[DFT-r2SCAN] RhPd3Cu2 [No. 123]: average interband contribution to Im(ε) in the 800–2500 nm range = 55